* graphite cut parallel to the (0001) plane, one impact of a neutral 30 eV Ar atom, incidence along the surface normal, impact parameters of 0.70 Å and 0.72 Å with respect to two first-layer C atoms, surface temperature 0 K, depth counted downward from the top host atom: r²SCAN molecular dynamics (remark: one trajectory, not a mean) kinetic energy of the projectile at t = 1.1 fs 30.02 eV, kinetic energy of the projectile at t = 6.5 fs 29.67 eV, kinetic energy of the projectile at t = 12 fs 26.90 eV, kinetic energy of the projectile at t = 18.1 fs 16.15 eV, kinetic energy of the projectile at t = 21.2 fs 9.65 eV, kinetic energy of the projectile at t = 38.4 fs 0.03 eV